Simulation summary

Formula, Space group, System, Theory, Remark, Result, observed
ScAlCO, P6₃mc, -0.8% uniaxial strain along [1-100], hybrid DFT (HSE06), -, theoretical E_gap 2.1 eV, -
GeSiC, Imm2, +1.5% uniaxial strain along [100], PET-OMAD-S (machine-learned potential), -, wavenumber of the lowest-lying optical phonon at the Brillouin zone centre (negative if imaginary) 126.9 cm⁻¹, -
Ag₃AsS₂Te₂, C2, -, DFT (r2SCAN), -, mean distance between the arsenic site and the 2 closest atoms 2.220 Å, -
TaOsRh₂, P4/mmm, -, hybrid DFT (HSE06), "doubtful: differences from other cells or methods may come from unequal k-meshes, smearings or other settings", C44 230.3 GPa, -
SrPd₄Ag, F-43m, -, DFT (r2SCAN), -, electronic density of states near the Fermi level (within about 0.4 eV) 0.590 states/eV per atom, -
BaSrPd₂Ge₆, Amm2, -, hybrid DFT (HSE06), -, enthalpy of formation -0.6 eV atom⁻¹, -
BeZn₂Se₂Te, P3m1, -, LAK, -, theoretical direct band gap 2.091 eV, -
Sn3GeO8, P-4m2, "+2% biaxial strain in the (110) plane, other dimensions held", G0W0+BSE, -, refractive index at 589 nm including excitonic effects 2.036, -
SrAgBi, Cmc2₁, -, vdW-DF-cx, -, theoretical E_gap 0.0 eV, -
FrScO₂, P6₃/mmc, -, PET-MAD-S 1.6 (machine-learned potential), -, wavenumber of the lowest-lying optical phonon at the Brillouin zone centre (negative if imaginary) 32.55 cm⁻¹, -
Mg2PbGePAs3, P1, on the lattice of Mg2SnPbPAs3, PET-OMAD-S (machine-learned potential), -, wavenumber of the lowest-lying optical phonon at the Brillouin zone centre (negative if imaginary) 55.61 cm⁻¹, -
Sr₃ZnO, Pm-3m, -, SevenNet-0 (machine-learned potential), -, incompressibility 41 GPa, -
Zn₃AlO₄, I-42m, -, SG4, -, electronic density of states near the Fermi level (within about 0.2 eV) 0.104 states/eV per atom, -
Ga2GeSb2Te7, P-3m1, on the lattice of Sc2GeSb2Te7, rVV10, -, wavenumber of the lowest-lying optical phonon at the Brillouin zone centre (negative if imaginary) -68.66 cm⁻¹, -
GdCo₂Ge₂, I4/mmm, -, LDA+U, not the ground state, cell volume per atom 15 Å³ per atom, -
Ba2FeLi, R3m, -, MACE-MPA-0 (machine-learned potential), -, cell volume per atom 39 Å³ per atom, -
MgInAlO₄, R3m, -, PBEsol0, -, theoretical direct band gap 5.145 eV, -
B1 aluminum monophosphide, -, -, DFT (r2SCAN), -, lattice constant a 5.045 Å; D_calc 2.997 g/cm3; mean distance to the closest neighbouring atom 2.523 Å; average distance between P and its 6 nearest neighbours 2.523 Å, "AlP (cubic, F-43m): density = 2.4 g/cm³ (300 K)"
stibnite (diantimony trisulfide), -, -1% uniaxial strain along [001], r2SCAN+D3(BJ), -, energy relative to the unstrained structure 0.281 meV atom⁻¹; uniaxial tensile stress (negative in compression) -0.383 GPa, -
Sc₃S₄, I4/mmm, -0.8% biaxial strain in the (100) plane, DFT (PBEsol), -, electronic density of states near the Fermi level (within about 0.2 eV) 0.257 states/eV per atom; energy relative to the unstrained structure 1.802 meV atom⁻¹; average in-plane stress (tensile positive) -1.967 GPa, -
Hf₅Cr, Cmmm, -, AM05, doubtful: it includes the strain energy of another functional's geometry, enthalpy of formation 0.1 eV atom⁻¹, -
Lu₂S₂BrI, Pmm2, -, DFT (LDA), -, me* 0.57 m₀, -
GaAl₃P₃Sb, Amm2, -, hybrid DFT (HSE06), -, D_calc 3.376 g/cm3; mean distance to the closest neighbouring atom 2.407 Å; lattice constant a 3.987 Å; b 7.990 Å; lattice parameter c 11.28 Å; mean distance between the antimony site and the 4 closest atoms 2.565 Å, -
SrTiV₂O₈, P-3m1, -, DFT (PBEsol), -, me* 1.03 m₀, -